Computed values

| crystal | case | functional | remark | energy of the transition state relative to the neutral dangling bond alone and HCl in the gas [eV] |
|---|---|---|---|---|
| Si DB with three O nearest neighbours near the Si(001)/SiO2 interface (model #2) | 2.6 Å into the amorphous SiO2 from interface 1, total charge 0, reaction: among the atoms of Si• + HCl, a step that breaks H-Cl and Si-H and forms Si-H and Si-Cl | HISS | one path at one site in one model; a more direct path may be much lower; the dangling bond's spin starts on another atom; not checked against measurements | 0.84 |
| AsGaIn≡As• centre near the interface of Al2O3 on As-terminated In0.5Ga0.5As(001) | 1.4 Å into the In0.5Ga0.5As from interface 2, the lower As-terminated (001) face of In0.5Ga0.5As against Al2O3, total charge 0, reaction: among the atoms of As• + HCl, a step that breaks As-H and forms As-H | HSE06 | one path at one site in one model; a more direct path may be much lower; the dangling bond's spin starts on another atom; not checked against measurements | 0.82 |
| a Si dangling bond (backed by two N and one O) near the interface of Si2N2O on Si(001) | 3.5 Å into the amorphous Si2N2O from interface 1, total charge 0, reaction: Si• + HCl → Si-Cl + H | HISS | one path at one site in one model; an end point may not be fully relaxed; more than one step, with one saddle converged; not checked against measurements | 1.44 |